DFT results

Formula & Case & Theory & Remark & Result \\
\hline
gaseous NbH2 & name: niobium dihydride & PBE0-D3(BJ)//ωB97X-D3(BJ) & not checked against measurements; not a one-electron transition, so may not be a spectrum's first strong band & vertical ionization energy 7.64 eV \\
gaseous SiCl2I & name: dichloroiodosilyl radical & PBE0-D3(BJ)//ωB97X-D3(BJ) & not checked against measurements & vertical ionization energy 8.71 eV; EA_vert 1.99 eV; electron affinity E(optimized neutral) − E(optimized anion) 2.94 eV; vertical detachment energy (VDE) of the anion 3.59 eV \\